Simulation summary

formula  case  method  remark  result
SiO2 on Si(001) under 1.5% biaxial tension  Si atom (bonded to 4 Si at 2.36 to 2.43 Å; 0.5 Å into the Si from the interface) in a stack  r2SCAN ΔSCF on HSE06 geometries  atoms' shifts narrowly missed their lab check; one small model of the interface; the frozen core made Si's shifts 12% too large in test molecules  ΔBE(Si 2p) vs. the mean in the Si interior 0.05 eV
diamond cubic Si  substitutional Os atom, charge 0, atom: Si with 1 Os at 2.32 Å and 3 Si at 2.37 Å, 2.3 Å from the defect  PBEsol ΔSCF on r2SCAN geometries  such values missed their lab check; one k-point can split like atoms by about 0.3 eV; the frozen core may make Si's shifts 10 to 20% too large  change in silicon 2p binding energy from its perfect-crystal value -0.19 eV
SiO2 on (11-20)-oriented SiC (4H polytype)  Si atom (bonded to 3 O at 1.62 to 1.63 Å and 1 Si at 2.46 Å; 1.3 Å from the defect's centre; 4.5 Å into the amorphous SiO2 from the interface) at an O vacancy (charge 0; 4.0 Å into the amorphous SiO2 from the interface) in a stack  HSE06 ΔSCF  atoms' shifts narrowly missed their lab check; one small model of the interface; the frozen core made Si's shifts 12% too large in test molecules; includes this model's interface dipole  Si 2p binding energy shift with respect to the average in the interior of defect-free 4H-SiC 1.75 eV